First-principles data

Within r²SCAN+U with the gap of HSE06, with independent particles, Ta6V3O11 in P-3m1 is found to have a thin-film extinction coefficient (k) at λ = 365 nm of 1.32 and a refractive index n of the film at 365 nm of 3.77.

Within r²SCAN with the gap of HSE06, with independent particles, Ir₂CoVTaMgSb₃ in Cc, no. 9 is found to have a thin-film extinction coefficient (k) at λ = 365 nm of 2.44 and a refractive index n of the film at 365 nm of 4.22.

Ti₂₀Ge₉Sb₃ in Pm, no. 6 was studied in r²SCAN, with independent particles, where its thin-film extinction coefficient (k) at λ = 365 nm equals 1.92 and its refractive index n of the film at 365 nm equals 2.78.

Pd₃MgO₇ in P-1, no. 2 was studied in r²SCAN with the gap of HSE06, with independent particles, where its thin-film extinction coefficient (k) at λ = 365 nm equals 1.19 and its refractive index n of the film at 365 nm equals 3.67.

orthorhombic perovskite TcSrO₃ in Pnma, no. 62 was studied in r²SCAN with the gap of HSE06, with independent particles, where its thin-film extinction coefficient (k) at λ = 365 nm equals 1.48 and its refractive index n of the film at 365 nm equals 3.63.

monoclinic wolframite scandium niobate was studied in r²SCAN with the gap of HSE06, with independent particles, where its thin-film extinction coefficient (k) at λ = 365 nm equals 0.00 and its refractive index n of the film at 365 nm equals 2.33.

CuAg₂O₄ in P-1, no. 2 was studied in r²SCAN+U, with independent particles, where its thin-film extinction coefficient (k) at λ = 365 nm equals 2.14 and its refractive index n of the film at 365 nm equals 1.67.

Within r²SCAN, with independent particles, dihafnium nitride (Hf₂N) in P4₂/mnm, no. 136 is found to have a thin-film extinction coefficient (k) at λ = 365 nm of 2.00 and a refractive index n of the film at 365 nm of 2.59.

Within r²SCAN with the gap of HSE06, with independent particles, Zr2OsPtSb2 in I-42d is found to have a thin-film extinction coefficient (k) at λ = 365 nm of 2.89 and a refractive index n of the film at 365 nm of 4.35.

Within r²SCAN with the gap of HSE06, with independent particles, TaSbO₄ in Pna2₁, no. 33 is found to have a thin-film extinction coefficient (k) at λ = 365 nm of 0.00 and a refractive index n of the film at 365 nm of 2.48.

Within r²SCAN, with independent particles, rock-salt YSb in Fm-3m is found to have a thin-film extinction coefficient (k) at λ = 365 nm of 1.93 and a refractive index n of the film at 365 nm of 2.92.

silicon monoselenide (SiSe) in Cmc2₁, no. 36 was studied in r²SCAN+rVV10 with the gap of HSE06, with independent particles, where its thin-film extinction coefficient (k) at λ = 365 nm equals 0.35 and its refractive index n of the film at 365 nm equals 3.02.

Within r²SCAN, with independent particles, Rh₃HfB in Pm-3m, no. 221 is found to have a thin-film extinction coefficient (k) at λ = 365 nm of 3.29 and a refractive index n of the film at 365 nm of 3.37.

Within r²SCAN+rVV10 with the gap of HSE06, with independent particles, SnAl₂CdSb₄ in I-4, no. 82 is found to have a thin-film extinction coefficient (k) at λ = 365 nm of 2.09 and a refractive index n of the film at 365 nm of 4.15.

Within r²SCAN with the gap of HSE06, with independent particles, half-Heusler ScAuSn in F-43m is found to have a thin-film extinction coefficient (k) at λ = 365 nm of 2.61 and a refractive index n of the film at 365 nm of 3.00.

Within r²SCAN, with independent particles, Ru₂NbEr in Fm-3m, no. 225 is found to have a thin-film extinction coefficient (k) at λ = 365 nm of 3.29 and a refractive index n of the film at 365 nm of 3.76.

ScHf2IrPt2SnBiSb in Imm2 was studied in r²SCAN with the gap of HSE06, with independent particles, where its thin-film extinction coefficient (k) at λ = 365 nm equals 2.66 and its refractive index n of the film at 365 nm equals 3.87.

orthorhombic inverse perovskite Ca₃SiO in Pnma, no. 62 was studied in r²SCAN with the gap of HSE06, with independent particles, where its thin-film extinction coefficient (k) at λ = 365 nm equals 1.69 and its refractive index n of the film at 365 nm equals 3.15.

Within r²SCAN, with independent particles, Os₃Sc₃Ge₂B in Pnma, no. 62 is found to have a thin-film extinction coefficient (k) at λ = 365 nm of 2.33 and a refractive index n of the film at 365 nm of 2.84.

RhAsSe in Pmn2₁, no. 31 was studied in r²SCAN+rVV10, with independent particles, where its thin-film extinction coefficient (k) at λ = 365 nm equals 2.90 and its refractive index n of the film at 365 nm equals 3.51.

Within r²SCAN with the gap of HSE06, with independent particles, Ir₃RhSb₄Se₄ in R3, no. 146 is found to have a thin-film extinction coefficient (k) at λ = 365 nm of 2.51 and a refractive index n of the film at 365 nm of 4.10.

Within r²SCAN, with independent particles, Mn₃Cu₃S₈ in R-3m, no. 166 is found to have a thin-film extinction coefficient (k) at λ = 365 nm of 1.87 and a refractive index n of the film at 365 nm of 1.97.

CuPdO2 in Pmna was studied in r²SCAN+U with the gap of HSE06, with independent particles, where its thin-film extinction coefficient (k) at λ = 365 nm equals 0.81 and its refractive index n of the film at 365 nm equals 3.46.

Within r²SCAN+rVV10, with independent particles, Ta3W4GeSi13 in I4mm is found to have a thin-film extinction coefficient (k) at λ = 365 nm of 2.49 and a refractive index n of the film at 365 nm of 3.99.